Q: What does DD-r2SCAN give for C replacing O (C_O) in HfO2 (hafnium dioxide) [#29] (O site with 4 Hf ligands, mean bond length 2.18 Å, net spin moment 0 μB when the charge is +6 and 1 μB when it is +5, metastable geometry at charge +5) (remark: it has rearranged away from the named sites; one charge is never the lowest (negative U); an unsure charge correction; a lower structure may be missing; such values missed their lab check)?
A: The vertical emission energy if radiative (electron capture at charge +6) is 1.10 eV, the vertical photoionization energy (electron release from charge +5) is 3.53 eV, the vertical emission energy if radiative (hole capture at charge +5) is 3.34 eV and the vertical photoionization energy (hole release from charge +6) is 5.77 eV.